Calculated properties

At the r2SCAN meta-GGA level, Al₂GeSe in I-42d, tetragonal (lattice fixed to that of Al₂GeS) shows a ⟨d_NN⟩ of 2.398 angstrom and an average distance from the Se site to its 4 nearest neighbors of 2.476 angstrom.